HSE06 (partly with r2SCAN force constants) + T-matrix and Boltzmann transport gives the Pb_C defect in 3C-carborundum (space group F-43m, cubic) (N_defect = 1E+20 cm-3, zero defect charge) (remark: the same calculation in r2SCAN missed its lab check) a lattice thermal conductivity at 300 K (free paths limited by boundaries to 20 nm) of 29.0 W/(m K), a lattice thermal conductivity at 300 K (free paths limited by boundaries to 100 nm) of 61.8 W/(m K) and a lattice thermal conductivity at 300 K (free paths limited by boundaries to 1000 nm) of 94.7 W/(m K). PBEsol (partly with r2SCAN force constants) + T-matrix and Boltzmann transport gives the Fe_i defect in C (carbon) (space group Fd-3m, cubic) (q = -1, 1 unpaired spin, defect density 1e20 cm⁻³, without phonon-carrier scattering) (remark: the same calculation in r2SCAN missed its lab check on dopants that give free carriers; leaves out scattering by the defect's spin or reorientation; rough, as its spin state depends on the k-points; sensitive to a small gap between the defect's levels) a lattice thermal conductivity at 300 K (with only the defect's force-constant change, as if it had no mass) of 341 W/(m K).